| crystal | symmetry | method | volume [Å³ per atom] |
|---|---|---|---|
| Ti4NbMoAl2 | I4/mmm, No. 139 | r2SCAN | 16 |